DFT results

Compound  Theory  Remark  Interfacial work of separation [J m-2]  Metal–substrate work of adhesion W_a (not exceeding 2σ_metal) [J m-2]  Wetting angle [deg]
Ta(110) on HfO2(110) (polar orthorhombic hafnia structure)  r2SCAN+rVV10  this method failed a lab check: a work of adhesion's change between two substrates  2.35  2.35  100